compound	case	theory	remark	result
gas-phase cleavage of AsH₂(SiH₃)⁺ into AsH₂ and SiH₃ with charge retention on SiH₃	-	ωB97M-V//ωB97X-D3(BJ)	not checked against measurements	dissociation energy D_0 1.87 eV
amorphous HfO₂ with 6.7×10¹⁴ F atoms/cm²	reaction HfBr* + F* + HBr(g) → HfBr2* + HF(g) at a top Hf atom (originally bonded to 5 F and 1 O), A = 1.19 nm² per surface cell	rev-vdW-DF2//r2SCAN+rVV10	not checked against measurements; a state may be metastable; one patch of a glass that a learned potential made; the surface is metastable, as it has a lower form	energy of reaction for ligand uptake 0.33 eV
initially clean Cu(100) after adsorption of 7.9 H atoms per nm²	removal of one surface atom as CuH(g), A = 1.01 nm² per surface cell	r2SCAN+rVV10	not checked against measurements; a rebuilt layer, which a real surface needn't reach; an upper bound	lowest removal energy found among the sites, with any ligands supplied by the surface 4.09 eV
free-standing defect-free H-phase WSe₂ monolayer with one Ni adatom, at 6% biaxial tensile strain	as adsorbed, periodic sheet model with 81 atoms	HSE06+rVV10 on r2SCAN+rVV10 geometries	-	E_HOMO − E_vac (atom side) -5.57 eV; LUMO energy relative to the vacuum level on the atom's side -4.44 eV